{"formula": "LiBTe2", "sg": "R3m", "xc": "MACE-MPA-0 (machine-learned potential)", "lowest optical phonon at the zone centre (negative if imaginary) [cm⁻¹]": 45.47}
{"formula": "PdAu3In", "sg": "#156", "xc": "PET-OMat-S (machine-learned potential)", "lowest optical phonon at the zone centre (negative if imaginary) [cm⁻¹]": 32.62}
{"formula": "Cu2ScAlO4", "sg": "#164", "xc": "PBEsol", "lowest optical phonon at the zone centre (negative if imaginary) [cm⁻¹]": 57.06, "mean electronic relative permittivity": 5.899}
{"formula": "Bi2Te3", "case": "two-dimensional structure", "xc": "PBE+D4", "lowest optical phonon at the zone centre (negative if imaginary) [cm⁻¹]": 37.17}
{"formula": "TaHf2NbC4", "sg": "#47", "xc": "PBEsol", "lowest optical phonon at the zone centre (negative if imaginary) [cm⁻¹]": -312.6}
{"formula": "tetragonal BaTiO3", "sg": "#99", "case": "uniaxial [100] strain of +2%", "xc": "PBEsol", "lowest optical phonon at the zone centre (negative if imaginary) [cm⁻¹]": -221.2}
{"formula": "SiGe", "sg": "#166", "xc": "GFN1-xTB (tight binding)", "lowest optical phonon at the zone centre (negative if imaginary) [cm⁻¹]": 69.31}
{"formula": "rock-salt ScS", "sg": "#225", "case": "(001) in-plane biaxial strain of +2%, no out-of-plane cell relaxation", "xc": "PBEsol", "lowest optical phonon at the zone centre (negative if imaginary) [cm⁻¹]": 285.7}